Simulation summary

Within r2SCAN, a gold dopant on a titanium site in titanium silicon carbide in No. 194 (lowest-energy inequivalent site) is found to have a Bader charge of Au of -0.45 e, a magnetic moment of Au of 0 μB, a relaxation volume of 3.1 Å³, a shortest Au-C distance of 2.44 Å, a shortest Au-Si distance of 2.56 Å and a shortest Au-Ti distance of 3.09 Å.
Au migration by the vacancy mechanism in RhSi in Pnma (on Rh's site, paired with a vacancy of Rh, axes b < a < c) was studied in r2SCAN, where its Bader charge of Au (in the lowest state) equals -1.03 e, its magnetic moment of Au (in the lowest state) equals 0 μB, its relaxation volume (in the lowest state) equals 0.0 Å³, its shortest Au-Si distance (in the lowest state) equals 2.45 Å and its shortest Au-Rh distance (in the lowest state) equals 2.89 Å.
Within r2SCAN, Au on Al's site in Ti2AlN in P63/mmc is found to have a Bader charge of Au of -2.16 e, a magnetic moment of Au of 0 μB, a relaxation volume of 2.3 Å³, a shortest Au-Ti distance of 2.85 Å and a shortest Au-Al distance of 2.94 Å.